{"formula": "AlCu", "sg": "Pm-3m", "xc": "GGA-PBEsol", "density of states within about 0.2 eV of the Fermi level [states/eV per atom]": 0.322, "mean Fermi velocity [10⁵ m/s]": 8.945, "energy relative to the P-1 structure [meV/atom]": 69.21}
{"formula": "WMoS6", "sg": "Amm2", "xc": "GGA-PBE", "remark": "doubtful", "density of states within about 0.2 eV of the Fermi level [states/eV per atom]": 0.363}
{"formula": "D023 zirconium trialuminide", "sg": "I4/mmm, #139", "case": "+4.5% (001) biaxial strain, out-of-plane dimension fixed", "xc": "GGA-PBE", "density of states within about 0.2 eV of the Fermi level [states/eV per atom]": 0.325, "energy relative to the unstrained cell [meV/atom]": 52.93, "mean in-plane stress, positive in tension [GPa]": 9.641}
{"formula": "Co2PtPd", "sg": "Cmmm", "case": "+2% uniaxial strain along [001]", "xc": "GGA-PBE", "density of states within about 0.2 eV of the Fermi level [states/eV per atom]": 1.266, "mean Fermi velocity [10⁵ m/s]": 2.953, "spin polarisation near the Fermi level [%]": -71.52, "largest spin moment on one atom [μB]": 1.917, "uniaxial stress, positive in tension [GPa]": 5.271}
{"formula": "CoGe", "sg": "P-3m1", "xc": "GGA-PBEsol", "density of states within about 0.2 eV of the Fermi level [states/eV per atom]": 0.819, "spin polarisation near the Fermi level [%]": -43.96, "largest spin moment on one atom [μB]": 1.845}
{"formula": "Nb2N2O", "sg": "I4/mmm", "case": "at 4.5 GPa", "xc": "GGA-PBEsol", "density of states within about 0.2 eV of the Fermi level [states/eV per atom]": 0.600}
{"formula": "B2 NiAl", "sg": "Pm-3m", "xc": "r2SCAN+rVV10", "density of states within about 0.2 eV of the Fermi level [states/eV per atom]": 0.401, "mean Fermi velocity [10⁵ m/s]": 7.178}
{"formula": "Mn2Co2N", "sg": "P4/mmm, #123", "case": "-2% biaxial strain parallel to (110)", "xc": "WC", "density of states within about 0.2 eV of the Fermi level [states/eV per atom]": 1.346, "spin polarisation near the Fermi level [%]": 19.99, "largest spin moment on one atom [μB]": 1.605}
{"formula": "half-Heusler CoMnSb", "xc": "GGA-PBE", "density of states within about 0.2 eV of the Fermi level [states/eV per atom]": 0.579, "mean Fermi velocity [10⁵ m/s]": 3.316, "spin polarisation near the Fermi level [%]": 90.29, "largest spin moment on one atom [μB]": 3.128}
{"formula": "Ge2SiC", "sg": "P-4m2, #115", "case": "-2% biaxial strain parallel to (100)", "xc": "PBEsol+D3(BJ)", "density of states within about 0.2 eV of the Fermi level [states/eV per atom]": 0.065}
{"formula": "TaC", "sg": "P63/mmc", "xc": "LDA", "density of states within about 0.2 eV of the Fermi level [states/eV per atom]": 0.415}
{"formula": "VMoN2", "sg": "P-6m2, #187", "case": "-1% biaxial strain parallel to (0001)", "xc": "LDA", "density of states within about 0.2 eV of the Fermi level [states/eV per atom]": 0.494, "energy relative to the unstrained cell [meV/atom]": 4.075, "mean in-plane stress, positive in tension [GPa]": -7.559}
{"formula": "ordered Sn0.6Ge0.4", "sg": "P4/mbm, #127", "case": "ε_[110] = +1%, uniaxial", "xc": "LDA", "density of states within about 0.2 eV of the Fermi level [states/eV per atom]": 0.471, "energy relative to the unstrained cell [meV/atom]": 0.381, "uniaxial stress, positive in tension [GPa]": 0.438}
{"formula": "YTaAg3Ga3", "sg": "P-4m2, #115", "case": "+1.5% biaxial strain parallel to (110)", "xc": "MS2", "remark": "doubtful", "density of states within about 0.2 eV of the Fermi level [states/eV per atom]": 0.504}
{"formula": "IrAl2", "sg": "P4/mmm, #123", "case": "ε_[110] = +0.5%, uniaxial", "xc": "RPBE", "density of states within about 0.2 eV of the Fermi level [states/eV per atom]": 0.315, "mean Fermi velocity [10⁵ m/s]": 8.590, "energy relative to the unstrained cell [meV/atom]": 0.140, "uniaxial stress, positive in tension [GPa]": 0.473}
{"formula": "Ag2CuIn", "sg": "P3m1, #156", "case": "[11-20], [0001] shear strain component = +6.75%", "xc": "r²SCAN", "density of states within about 0.2 eV of the Fermi level [states/eV per atom]": 0.264, "mean Fermi velocity [10⁵ m/s]": 10.57, "energy relative to the unstrained cell [meV/atom]": 7.167, "shear stress [GPa]": 1.697}